First-principles data

At the r2SCAN+rVV10 level, the reaction B-C + HF → B-F + H-C of one molecule with one B-C bond in non-crystalline SiBCN with 8 atom % H (represented by Si28B24N54C8H10) (at one 1.61 Å bond picked as typical, with the attacked B bonded to 2 N and 1 C, and the leaving C to 1 B and 3 Si at angles of 102°, 110° and 132° to the bond, in the product) (remark: the glass is a bond-switching model) shows an attacked-B Bader charge of 2.34 e, a Bader charge on the leaving C atom of -2.12 e, a net atomic charge of the molecule's F from Bader analysis of -0.86 e and a Bader effective charge of the H atom that undergoes transfer of 0.01 e.